Simulation summary

MnAl [Pnma]
functional: r2SCAN meta-GGA
magnitude of C<sub>Q</sub>(Al): 3.15 MHz
highest Al NQR frequency: 0.928 MHz

MnNiP [Pnma]
functional: r2SCAN meta-GGA
magnitude of C<sub>Q</sub>(Ni): 6.95 MHz
highest Ni NQR frequency: 3.49 MHz
main component V<sub>zz</sub> of the EFG tensor at P: 1.53 ×10²¹ V/m²
P-site field-gradient asymmetry parameter: 0.16

GdFe<sub>2</sub>AsN [Cmcm]
functional: r2SCAN meta-GGA
magnitude of C<sub>Q</sub>(N): 0.374 MHz
highest N NQR frequency: 0.317 MHz

Mg<sub>3</sub>Ru<sub>2</sub>CuSn<sub>3</sub> [P-62m]
functional: r2SCAN meta-GGA
magnitude of C<sub>Q</sub>(Ru): 75.9 MHz
highest Ru NQR frequency: 22.8 MHz
main component V<sub>zz</sub> of the EFG tensor at Cu: 3.09 ×10²¹ V/m²
Cu-site field-gradient asymmetry parameter: 0.00
magnitude of C<sub>Q</sub>(Cu): 16.4 MHz
highest Cu NQR frequency: 8.21 MHz

ZrCoRhSi2 [I-4m2]
functional: r2SCAN meta-GGA
magnitude of C<sub>Q</sub>(Co): 4.95 MHz
highest Co NQR frequency: 1.00 MHz
main component V<sub>zz</sub> of the EFG tensor at Rh: 1.49 ×10²¹ V/m²
Rh-site field-gradient asymmetry parameter: 0.03
main component V<sub>zz</sub> of the EFG tensor at Si: -0.78 ×10²¹ V/m²
Si-site field-gradient asymmetry parameter: 0.80

UCo<sub>2</sub>Ge<sub>2</sub> [I4/mmm]
functional: r2SCAN meta-GGA
magnitude of C<sub>Q</sub>(Ge): 39.5 MHz
highest Ge NQR frequency: 6.58 MHz

monoclinic Rb2Sc2US6 [C2/m]
functional: r²SCAN+rVV10
magnitude of C<sub>Q</sub>(Sc): 2.80 MHz
highest Sc NQR frequency: 0.597 MHz

Zr<sub>10</sub>CrSb<sub>4</sub>As [I422]
functional: r2SCAN meta-GGA
magnitude of C<sub>Q</sub>(Sb): 157 MHz
highest Sb NQR frequency: 41.7 MHz
main component V<sub>zz</sub> of the EFG tensor at As: 3.79 ×10²¹ V/m²
As-site field-gradient asymmetry parameter: 0.00
magnitude of C<sub>Q</sub>(As): 28.5 MHz
highest As NQR frequency: 14.3 MHz

CsNiPaSe<sub>3</sub> [P2<sub>1</sub>/m]
functional: r²SCAN+rVV10
magnitude of C<sub>Q</sub>(Ni): 18.5 MHz
highest Ni NQR frequency: 10.3 MHz

2H-BaCoO3 [P63/mmc]
functional: r²SCAN+U
magnitude of C<sub>Q</sub>(Co): 129 MHz
highest Co NQR frequency: 24.9 MHz
main component V<sub>zz</sub> of the EFG tensor at O: -12.6 ×10²¹ V/m²
O-site field-gradient asymmetry parameter: 0.21
magnitude of C<sub>Q</sub>(O): 7.79 MHz
highest O NQR frequency: 2.32 MHz

KZnSnTe<sub>3</sub> [P2<sub>1</sub>/m]
functional: r²SCAN+rVV10
magnitude of C<sub>Q</sub>(Zn): 2.89 MHz
highest Zn NQR frequency: 0.818 MHz
main component V<sub>zz</sub> of the EFG tensor at Sn: 1.92 ×10²¹ V/m²
Sn-site field-gradient asymmetry parameter: 0.76

CaLa5Ga3 [P63/mcm]
functional: r2SCAN meta-GGA
magnitude of C<sub>Q</sub>(Ga): 4.07 MHz
highest Ga NQR frequency: 2.34 MHz

RaSn(BO3)2 [R-3]
functional: r2SCAN meta-GGA
magnitude of C<sub>Q</sub>(B): 2.69 MHz
highest B NQR frequency: 1.35 MHz
main component V<sub>zz</sub> of the EFG tensor at O: 8.09 ×10²¹ V/m²
O-site field-gradient asymmetry parameter: 0.98
magnitude of C<sub>Q</sub>(O): 5.01 MHz
highest O NQR frequency: 1.33 MHz

Sr<sub>2</sub>Pd<sub>6</sub>GeBi [C2/m]
functional: r2SCAN meta-GGA
magnitude of C<sub>Q</sub>(Ge): 58.3 MHz
highest Ge NQR frequency: 9.56 MHz
main component V<sub>zz</sub> of the EFG tensor at Bi: 22.9 ×10²¹ V/m²
Bi-site field-gradient asymmetry parameter: 0.01
magnitude of C<sub>Q</sub>(Bi): 234 MHz
highest Bi NQR frequency: 39.0 MHz

CaPd4ZnAl2 [R-3m]
functional: r2SCAN meta-GGA
magnitude of C<sub>Q</sub>(Zn): 4.02 MHz
highest Zn NQR frequency: 1.21 MHz
main component V<sub>zz</sub> of the EFG tensor at Al: 2.18 ×10²¹ V/m²
Al-site field-gradient asymmetry parameter: 0.00
magnitude of C<sub>Q</sub>(Al): 7.74 MHz
highest Al NQR frequency: 2.32 MHz

CsLaPo<sub>2</sub> [R-3m]
functional: r²SCAN+rVV10
magnitude of C<sub>Q</sub>(La): 7.45 MHz
highest La NQR frequency: 1.60 MHz
main component V<sub>zz</sub> of the EFG tensor at Po: 0.88 ×10²¹ V/m²
Po-site field-gradient asymmetry parameter: 0.00

La2ScS3 [P-3m1]
functional: r2SCAN meta-GGA
magnitude of C<sub>Q</sub>(Sc): 1.02 MHz
highest Sc NQR frequency: 0.218 MHz

C<sub>6</sub>H<sub>14</sub>ClNO<sub>3</sub>Zn [P-1]
functional: r²SCAN+rVV10
magnitude of C<sub>Q</sub>(Zn): 15.9 MHz
highest Zn NQR frequency: 4.68 MHz
main component V<sub>zz</sub> of the EFG tensor at Cl: 9.73 ×10²¹ V/m²
Cl-site field-gradient asymmetry parameter: 0.01
magnitude of C<sub>Q</sub>(Cl): 19.2 MHz
highest Cl NQR frequency: 9.61 MHz

CaThV<sub>2</sub>O<sub>8</sub> [I-4m2]
functional: r2SCAN meta-GGA
magnitude of C<sub>Q</sub>(Th): 225 MHz
highest Th NQR frequency: 67.4 MHz

BiGaO<sub>3</sub> [R3c]
functional: r2SCAN meta-GGA
magnitude of C<sub>Q</sub>(Ga): 11.8 MHz
highest Ga NQR frequency: 5.88 MHz
main component V<sub>zz</sub> of the EFG tensor at O: -4.56 ×10²¹ V/m²
O-site field-gradient asymmetry parameter: 0.70
magnitude of C<sub>Q</sub>(O): 2.82 MHz
highest O NQR frequency: 0.784 MHz

Ba<sub>2</sub>Mg<sub>2</sub>Sb<sub>2</sub>O [P6<sub>3</sub>/mmc]
functional: r²SCAN+rVV10
magnitude of C<sub>Q</sub>(Sb): 112 MHz
highest Sb NQR frequency: 33.6 MHz
main component V<sub>zz</sub> of the EFG tensor at O: 2.08 ×10²¹ V/m²
O-site field-gradient asymmetry parameter: 0.00
magnitude of C<sub>Q</sub>(O): 1.29 MHz
highest O NQR frequency: 0.387 MHz

Co2RuInN [P4/mmm]
functional: r2SCAN meta-GGA
magnitude of C<sub>Q</sub>(Ru): 34.7 MHz
highest Ru NQR frequency: 10.4 MHz
main component V<sub>zz</sub> of the EFG tensor at In: 9.50 ×10²¹ V/m²
In-site field-gradient asymmetry parameter: 0.00
magnitude of C<sub>Q</sub>(In): 177 MHz
highest In NQR frequency: 29.6 MHz

CaCoF<sub>4</sub> [I4/mcm]
functional: r²SCAN+U
magnitude of C<sub>Q</sub>(Co): 78.1 MHz
highest Co NQR frequency: 16.7 MHz
main component V<sub>zz</sub> of the EFG tensor at F: 4.45 ×10²¹ V/m²
F-site field-gradient asymmetry parameter: 0.10

Tl<sub>2</sub>GeI<sub>2</sub>Cl<sub>2</sub> [I4/mmm]
functional: r²SCAN+rVV10
magnitude of C<sub>Q</sub>(Cl): 24.0 MHz
highest Cl NQR frequency: 12.0 MHz